An interstitial Li atom neighboring Lu incorporated on the Hf sublattice in monoclinic HfO$_{2}$ [P2$_{1}$/c] (charge +1, spin 1/2, about C1 symmetry, nucleus: O with 2 Hf at 2.14 to 2.16 Å and 1 Lu at 2.31 Å, with the most spin) was studied in DD-PBE0 on HSE06 geometries, where its isotropic part of the ¹⁷O hyperfine tensor equals -41.3 MHz, its electron–nuclear dipolar coupling constant T for ¹⁷O (A∥ = A$_{iso}$ + 2T) equals -115 MHz, its eQV_zz/h at the ¹⁷O nucleus equals -13.7 MHz and its site spin magnetisation (Voronoi-cell integration) equals 0.762 electrons.